First-principles data

r²SCAN+rVV10 run on Hf4NbTe2 [I4/mmm], (001) surface finished: vacuum work function = 3.95 eV
HSE06 with independent particles run on wulfenite (MoPbO₄), wavelength: 589 finished: linear absorption coefficient at a wavelength of 589 nm from HSE06 hybrid-functional bands = 0 per μm, electronic dielectric constant ε_∞ (HSE06, IPA) = 4.87, constringence from HSE06 hybrid-functional bands = 19.0
r²SCAN+rVV10 run on LaTl₂CsSeS₂ [P2₁/m, monoclinic] finished: crystal density = 5.61 g/cc, energy of cohesion = 4.05 eV/atom
optB86b-vdW run on YSbTe₄ [P4/nmm, tetragonal] finished: cell volume per atom = 29.6 Å^3/atom
PBEsol run on Sc₄SiSe₃ [I4/mmm, tetragonal] finished: ΔH_f = -1.51 eV/atom
HSE06 run on ScSbSe₂S [I4/m, tetragonal] finished: calculated bandgap = 1.77 eV
r2SCAN run on Cu₃Ge₂Sb [P6₃/mmc, hexagonal] finished: crystal density = 7.60 g/cc, E_hull (compound itself excluded from the hull) = 112 meV atom⁻¹, energy of cohesion = 3.55 eV/atom, DOS at the Fermi level = 0.38 per eV per atom
HSE06 run on SmLaO₂Te [I4mm, tetragonal] (remark: 4f moments left out) finished: magnetic moment per atom = 0.00 μB/atom
r2SCAN run on In₂CdGeN₄ [Pc, monoclinic] finished: calculated bandgap = 0.42 eV
r²SCAN+D3 run on Li2H [R-3m] finished: magnetic moment per atom = 0.00 μB/atom
r2SCAN run on WN₂ [P6̄m2, hexagonal] finished: calculated bandgap = 1.25 eV
HSE06 run on Rb16HgZn4P8 [R-3m] finished: magnetic moment per atom = 0.00 μB/atom
PBEsol run on Zr2Tc2C3 [C2/m], (101) surface finished: surface formation energy = 2.42 J/m^2
r²SCAN+rVV10 run on Ga₃OCl₅ [P1̄, triclinic], (010) surface finished: surface formation energy = 0.09 J/m^2
SCAN run on CdHg₃Sr₂O₆ [C2/m, monoclinic] finished: crystal density = 7.31 g/cc
r2SCAN run on MgCa₄Sr₅Te₁₀ [P2/m, monoclinic] finished: bulk modulus B_0 = 36 GPa